| crystal | case | method | remark | result |
|---|---|---|---|---|
| O vacancy near the Al₂O₃/As-terminated In₀.₅Ga₀.₅As(001) interface | 3.0 Å into the amorphous Al2O3 from interface 2, the lower As-terminated (001) face of In0.5Ga0.5As against Al2O3, at a site bonded to 3 Al | HSE06 | one site in one model | net spin moment (charge state 0) 0.00 μB; shortest distance across the vacancy, Al-Al (charge state 0) 2.73 Å |
| V_Si near the interface of SiO₂ on the 4H polytype of SiC, (112̄0) face | 2.3 Å inside the 4H-SiC as measured from interface 1, site with 4 bonds to C | HSE06 | one site in one model; the defect moves or rebonds away from this site | net spin moment (charge state -1) 1 μB; shortest distance across the vacancy, C-C (charge state -1) 1.53 Å; largest Hirshfeld spin of one atom, on C (charge state -1) 0.46 μB |